With LDA, we obtain for a neutral Te vacancy (next to 1 Ga and 5 In) in In5Ga3Te8 (space group I4/mmm) (32-atom cell, from the pure elements) (remark: doubtful: it includes the strain energy of another functional's geometry) an E_form of 1.9 eV.
Calculations on neutral interstitial C in Zr3Ir2RhAl3 (space group P31m, no. 157) (pure-element reservoirs, 27-atom supercell) with PBEsol yield an E_form of 1.0 eV.